First-principles data

Compound	Symmetry	Case	Functional	Result
BaSnPCl	R3m	two-dimensional crystal, 1 layer thick	rev-vdW-DF2	cleaving energy 0.27 J/m²
Mg<sub>3</sub>Cu<sub>5</sub>	Amm2	-	EAM (force field)	lowest Γ-point phonon frequency excluding acoustic modes (imaginary reported as negative) 77.40 cm⁻¹